With HSE, we obtain for Se on S's site beside a vacancy of S in the same plane in free-standing monolayer 2H-MoS2 (remark: not checked against measurements) a binding energy (positive if they attract) (between neutral defects) of 0.01 eV.

With rev-vdW-DF2, we obtain for hafnium substituting for molybdenum next to one hydrogen adatom in free-standing monolayer 2H-MoTe2 (remark: the same atoms are lower as another defect; not checked against measurements) a binding energy (positive if they attract) (between neutral defects) of 1.18 eV.

Calculations on Ni-Si divacancy in NiSi2 in Fm-3m with RPBE (remark: not checked against measurements; which defect holds an off-stoichiometry is unsure) yield a binding energy (positive if they attract) (Si vacancy and Ni vacancy) of 0.09 eV.

Calculations on a complex of substitutional Si_B and a neighboring H adatom in an isolated h-BN monolayer with rev-vdW-DF2 (remark: depends on the cell's size; not checked against measurements) yield a binding energy (positive if they attract) (between neutral defects) of 4.08 eV.